First-principles data

Task: estimate the PBEsol+DMFT result for La₂Fe₁₇ in R3̄m.
Answer: highest long-lived on-site d-electron moment in the paramagnetic (PM) phase 1.412 μB, highest instantaneous on-site magnetic moment of the d electrons 2.212 μB and quasiparticle mass renormalisation 2.866

Task: estimate the PBEsol+DMFT result for A15 V₃Si (shear strain of +1.5% between the [110] and [001] directions).
Answer: highest long-lived on-site d-electron moment in the paramagnetic (PM) phase 0.292 μB, highest instantaneous on-site magnetic moment of the d electrons 1.875 μB and quasiparticle mass renormalisation 1.301

Task: estimate the PBEsol+DMFT result for Ca₂MnO₃Br in P4/nmm (remark: not the ground state).
Answer: highest long-lived on-site d-electron moment in the paramagnetic (PM) phase 3.813 μB and highest instantaneous on-site magnetic moment of the d electrons 3.901 μB

Q: What does PBEsol+DMFT give for Mo₂Ag₂CuAl₃ in P4mm?
A: The highest long-lived on-site d-electron moment in the paramagnetic (PM) phase is 0.289 μB, the highest instantaneous on-site magnetic moment of the d electrons is 1.834 μB and the quasiparticle mass renormalisation is 1.189.